Simulation summary

KTh2C2Te2 in C2/m, (001) facet by r2SCAN+rVV10 -> electron work function 0.9 eV
Sc2Co in I4/mcm, (211) facet, nonmagnetic calculation by PBE -> electron work function 3.0 eV
CaSn3 in Pm-3m, (221) facet by r2SCAN+rVV10 -> electron work function 3.7 eV
B2 IrAl, (110) facet by PBE -> electron work function 5.0 eV
CsIrGe in Cmcm, (010) facet by r2SCAN -> electron work function 1.7 eV
Zr2AsTe2 in R-3m, (0001) facet by r2SCAN+rVV10 -> electron work function 5.1 eV
La2Sb3Te in P-4m2, (110) facet by r2SCAN+rVV10 -> electron work function 3.8 eV
BaSn3 in Pm-3m, (111) facet by PBE -> electron work function 3.0 eV